Simulation summary

Q: What does PBEsol give for Si: silicon with 1 C, 1 F and 1 H added, and 3 Si removed, in charge state −1, structure b9e848?
A: The ΔE vs. initial structure is 0.51 eV.